Q: What does r²SCAN give for VNi5 in Cmmm?
A: The D(E) averaged from about 0.2 eV below to about 0.2 eV above EF is 1.073 states/eV per atom.

Task: estimate the HISS result for Ag2Zn3 in R-3m.
Answer: D(E) averaged from about 0.2 eV below to about 0.2 eV above EF 0.185 states/eV per atom

Q: What does HSE12 give for Ti2CSi in P63/mmc (remark: doubtful)?
A: The D(E) averaged from about 0.2 eV below to about 0.2 eV above EF is 0.253 states/eV per atom.

Q: What does r²SCAN+SOC give for La2MnCoSi6 in Amm2 (ε_biax = -0.75% in the (001) plane)?
A: The D(E) averaged from about 0.2 eV below to about 0.2 eV above EF is 0.406 states/eV per atom, the strain energy is 1.315 meV per atom and the mean in-plane normal stress in the tension-positive convention is -1.630 GPa.

Q: What does SCAN+rVV10 give for Pt2GeSi in Fm-3m?
A: The D(E) averaged from about 0.2 eV below to about 0.2 eV above EF is 0.332 states/eV per atom and the Fermi velocity averaged over the Fermi surface is 9.778 10⁵ m/s.

Task: estimate the OFR2 result for Y3ZrO in Pm-3m.
Answer: D(E) averaged from about 0.2 eV below to about 0.2 eV above EF 1.230 states/eV per atom

Q: What does HISS give for Hf2ZrRuN4 in P4mm?
A: The D(E) averaged from about 0.2 eV below to about 0.2 eV above EF is 0.239 states/eV per atom.

Q: What does rVV10 give for SiSTe in R-3m (ε_biax = +1.5% in the (0001) plane)?
A: The D(E) averaged from about 0.2 eV below to about 0.2 eV above EF is 0.405 states/eV per atom, the strain energy is 4.720 meV per atom and the mean in-plane normal stress in the tension-positive convention is 2.054 GPa.